Computed values

dehydrated a-SiO2 (strained, exposed Si sites, 1.4 free OH nm⁻²), surface O atom (bonded to 3 Si; 3.7 Å below the adsorbate-free surface's top heavy atom) beside reacted CO2 (inserted into a surface Si-O bond), at a coverage of 0.69/nm² by PBEsol ΔSCF on r²SCAN+rVV10 geometries (remark: its lab check passed, but had no case like this; one small patch, and a learned potential made the glass; the surface is metastable, as it has a lower form; other products may be lower) => BE(O 1s) relative to E_vac of the surface prior to adsorption (single-line experimental calibration) 538.98 eV, EB(O 1s) − EB(substrate O 1s) 0.80 eV